Computed values

C dangling bond back-bonded to three Si atoms near the interface of SiO2 on the polar (0001) and (000-1) faces of 4H-SiC, 1.0 Å into the 4H-SiC from interface 2, the C face, (000-1), of 4H-SiC against SiO2 by HSE06 (remark: one site in one model; one charge is only metastable; this method failed its lab check) -> defect level (+1/0) above E_V of 4H-SiC -0.19 eV